Simulation summary

When WTiO4 in Cmmm is calculated with PET-MAD-S 1.6 (machine-learned potential), the shear modulus (Hill average) is 88.19 GPa and the Young's modulus (Hill average) is 235.8 GPa.
When antifluorite copper(I) selenide in Fm-3m, #225 is calculated with DFT-PBE, the shear modulus (Hill average) is 5.71 GPa, the Young's modulus (Hill average) is 16.73 GPa, the elastic constant C11 is 84.32 GPa, the elastic constant C12 is 80.53 GPa and the elastic constant C44 is 11.43 GPa.
We ran PET-OMat-S+D3(BJ) (machine-learned potential) on Bi3SbSTe5 in P1, #1 and found that its shear modulus (Hill average) is 17.49 GPa, its Young's modulus (Hill average) is 45.17 GPa, its Poisson's ratio (Hill average) is 0.291, its longitudinal speed of sound in a polycrystal is 2.840 km/s, its transverse speed of sound in a polycrystal is 1.542 km/s and its elastic Debye temperature is 161.3 K.
When InGaAlP3 in P3m1, #156 (lattice parameters set to InGaAlAs3 values) is calculated with DFT-PBE, the shear modulus (Hill average) is 36.29 GPa, the Young's modulus (Hill average) is 83.02 GPa, the elastic constant C11 is 90.48 GPa, the elastic constant C12 is 15.35 GPa and the elastic constant C13 is 9.62 GPa.